DFT results

Calculations on SrPt2Sn2 [P21/m] with r2SCAN yield an average Bader volume per Sr atom of 19.1 Å3, an average Bader volume per Pt atom of 27.1 Å3 and an average Bader volume per Sn atom of 21.4 Å3. With r2SCAN, we obtain for Sr₂RuCu₃Ge₄ (strontium ruthenium copper germanide) [P4̄m2] an average Bader volume per Sr atom of 17.7 Å3, an average Bader volume per Ru atom of 20.7 Å3, an average Bader volume per Cu atom of 15.8 Å3 and an average Bader volume per Ge atom of 20.4 Å3. Calculations on Ca₂ZnF₆ (calcium zinc fluoride) [P2₁/c] with r2SCAN yield an average Bader volume per Ca atom of 11.8 Å3, an average Bader volume per Zn atom of 8.3 Å3 and an average Bader volume per F atom of 15.2 Å3. With r2SCAN, we obtain for Ba₂IrPt₃Ge₄ (barium iridium platinum germanide) [P4̄m2] an average Bader volume per Ba atom of 23.4 Å3, an average Bader volume per Ir atom of 22.8 Å3, an average Bader volume per Pt atom of 23.8 Å3 and an average Bader volume per Ge atom of 16.4 Å3. With r2SCAN+rVV10, we obtain for Y₃Sb (yttrium antimonide) [P4₂/n] an average Bader volume per Y atom of 25.5 Å3 and an average Bader volume per Sb atom of 42.0 Å3. Calculations on Ga₂Nb₃S₆ (gallium niobium sulfide) [R32] with r2SCAN+rVV10 yield an average Bader volume per Ga atom of 23.4 Å3, an average Bader volume per Nb atom of 13.0 Å3 and an average Bader volume per S atom of 22.9 Å3. With r2SCAN+rVV10, we obtain for BaSrZnTe₃ (barium strontium zinc telluride) [Pnma] an average Bader volume per Ba atom of 28.5 Å3, an average Bader volume per Sr atom of 21.0 Å3, an average Bader volume per Zn atom of 16.4 Å3 and an average Bader volume per Te atom of 46.6 Å3. With r2SCAN, we obtain for Ni2Cu3Zn2 [P-1] an average Bader volume per Ni atom of 11.8 Å3, an average Bader volume per Cu atom of 11.6 Å3 and an average Bader volume per Zn atom of 11.3 Å3. With r2SCAN, we obtain for the Ba-Sr-Mg compound BaSr₆Mg₂ [C2/m] an average Bader volume per Ba atom of 42.8 Å3, an average Bader volume per Sr atom of 43.2 Å3 and an average Bader volume per Mg atom of 70.8 Å3. Calculations on the Ca-Pt-In compound Ca₂Pt₂In [C2/c] with r2SCAN yield an average Bader volume per Ca atom of 14.1 Å3, an average Bader volume per Pt atom of 29.7 Å3 and an average Bader volume per In atom of 25.7 Å3. Calculations on the Ca-In-Bi compound CaIn₆Bi₂ [C2/m] with r2SCAN+rVV10 yield an average Bader volume per Ca atom of 14.9 Å3, an average Bader volume per In atom of 27.6 Å3 and an average Bader volume per Bi atom of 38.2 Å3. With r2SCAN, we obtain for the Ti-Ta-Rh compound Ti₂TaRh [P4/mmm] an average Bader volume per Ti atom of 10.5 Å3, an average Bader volume per Ta atom of 22.0 Å3 and an average Bader volume per Rh atom of 20.9 Å3. Calculations on BaSrMg₂Ge₂ (barium strontium magnesium germanide) [P4mm] with r2SCAN yield an average Bader volume per Ba atom of 30.6 Å3, an average Bader volume per Sr atom of 22.9 Å3, an average Bader volume per Mg atom of 7.7 Å3 and an average Bader volume per Ge atom of 48.3 Å3. With r2SCAN+rVV10, we obtain for Bi₄O₄I₃Cl [Amm2] an average Bader volume per Bi atom of 19.3 Å3, an average Bader volume per O atom of 12.3 Å3, an average Bader volume per I atom of 41.4 Å3 and an average Bader volume per Cl atom of 31.3 Å3. With r2SCAN, we obtain for the Ti-Ta-Nb compound Ti₄TaNb [P1̄] an average Bader volume per Ti atom of 14.1 Å3, an average Bader volume per Ta atom of 26.3 Å3 and an average Bader volume per Nb atom of 22.1 Å3. With r2SCAN+U+rVV10, we obtain for RbNaCuBr₄ (rubidium sodium copper bromide) [P1̄] an average Bader volume per Rb atom of 29.3 Å3, an average Bader volume per Na atom of 9.4 Å3, an average Bader volume per Cu atom of 14.1 Å3 and an average Bader volume per Br atom of 40.0 Å3. With r2SCAN, we obtain for Sc₂MnIr₅B₂ (scandium manganese iridium boride) [P4/mbm] an average Bader volume per Sc atom of 9.4 Å3, an average Bader volume per Mn atom of 9.8 Å3, an average Bader volume per Ir atom of 18.5 Å3 and an average Bader volume per B atom of 6.5 Å3. Calculations on Ca₂AuZn₃Ge₄ (calcium gold zinc germanide) [P4̄m2] with r2SCAN yield an average Bader volume per Ca atom of 14.5 Å3, an average Bader volume per Au atom of 24.4 Å3, an average Bader volume per Zn atom of 16.4 Å3 and an average Bader volume per Ge atom of 22.8 Å3. Calculations on VWB₂ (vanadium tungsten boride) [Amm2] with r2SCAN yield an average Bader volume per V atom of 8.5 Å3, an average Bader volume per W atom of 13.4 Å3 and an average Bader volume per B atom of 8.4 Å3. With r2SCAN+U, we obtain for MgFeAlCr₃O₈ [P1] an average Bader volume per Mg atom of 5.2 Å3, an average Bader volume per Fe atom of 11.4 Å3, an average Bader volume per Al atom of 3.2 Å3, an average Bader volume per Cr atom of 7.7 Å3 and an average Bader volume per O atom of 12.6 Å3. With r2SCAN, we obtain for Ca₂Ir₄CuGe₃ (calcium iridium copper germanide) [P4̄m2] an average Bader volume per Ca atom of 12.9 Å3, an average Bader volume per Ir atom of 23.1 Å3, an average Bader volume per Cu atom of 13.0 Å3 and an average Bader volume per Ge atom of 15.0 Å3. Calculations on the Ni-Cu-Ga compound Ni₁₅Cu₄Ga [P4/mmm] with r2SCAN yield an average Bader volume per Ni atom of 10.8 Å3, an average Bader volume per Cu atom of 10.5 Å3 and an average Bader volume per Ga atom of 10.8 Å3. Calculations on HfNb3Ga2C2 [P3m1] with r2SCAN yield an average Bader volume per Hf atom of 13.2 Å3, an average Bader volume per Nb atom of 13.8 Å3, an average Bader volume per Ga atom of 20.2 Å3 and an average Bader volume per C atom of 11.7 Å3. With r2SCAN, we obtain for MnSi (manganese silicide) [P2₁/c] an average Bader volume per Mn atom of 10.8 Å3 and an average Bader volume per Si atom of 12.7 Å3. With r2SCAN, we obtain for IrPdB (iridium palladium boride) [Fdd2] an average Bader volume per Ir atom of 15.9 Å3, an average Bader volume per Pd atom of 15.0 Å3 and an average Bader volume per B atom of 6.2 Å3. With r2SCAN+rVV10, we obtain for ZrTiSe4 [P2/m] an average Bader volume per Zr atom of 13.1 Å3, an average Bader volume per Ti atom of 9.7 Å3 and an average Bader volume per Se atom of 30.1 Å3. With r2SCAN, we obtain for Ni₃Ge (nickel germanide) [Fm3̄m] an average Bader volume per Ni atom of 10.6 Å3 and an average Bader volume per Ge atom of 12.6 Å3. With r2SCAN, we obtain for ZnV₂O₆ (zinc vanadium oxide) [Amm2] an average Bader volume per Zn atom of 10.3 Å3, an average Bader volume per V atom of 7.1 Å3 and an average Bader volume per O atom of 16.9 Å3. Calculations on Tl₃Y₂ScTe₆ (thallium yttrium scandium telluride) [C2/m] with r2SCAN+rVV10 yield an average Bader volume per Tl atom of 31.6 Å3, an average Bader volume per Y atom of 16.5 Å3, an average Bader volume per Sc atom of 12.2 Å3 and an average Bader volume per Te atom of 42.9 Å3. Calculations on the Sr-Ir-In compound SrIrIn₃ [Imma] with r2SCAN yield an average Bader volume per Sr atom of 23.4 Å3, an average Bader volume per Ir atom of 27.2 Å3 and an average Bader volume per In atom of 28.7 Å3. With r2SCAN, we obtain for LiMgPdSn-type MnFeCoGe an average Bader volume per Mn atom of 10.0 Å3, an average Bader volume per Fe atom of 11.2 Å3, an average Bader volume per Co atom of 11.2 Å3 and an average Bader volume per Ge atom of 13.2 Å3. With r2SCAN, we obtain for Rb2MgSn [Cmcm] an average Bader volume per Rb atom of 35.3 Å3, an average Bader volume per Mg atom of 21.0 Å3 and an average Bader volume per Sn atom of 81.7 Å3.